r2SCAN predicts that an O atom (bonded to 3 Ga at 1.82 to 1.98 Å) in amorphous In-Ga-Zn-O (In:Ga:Zn = 1:2:1) (defect-free, melt-quenched sample 8) (remark: such values missed their lab check; a learned potential made the glass) has a ¹⁷O quadrupolar coupling constant C_Q of -2.75 MHz and an EFG asymmetry parameter η of 0.87.